Calculated properties

crystal; method; d_min(B–W), adsorbate B to surface W [Å]; d_min(H–W), adsorbate H to surface W [Å]; d_min(O–W), adsorbate O to surface W [Å]; B–H bond length in the adsorbate [Å]; B–O bond length in the adsorbate [Å]; O–H bond length in the adsorbate [Å]
W(110) with adsorbed BH2OH; rev-vdW-DF2; 2.30; 1.95; 2.26; 1.30; 1.47; 0.98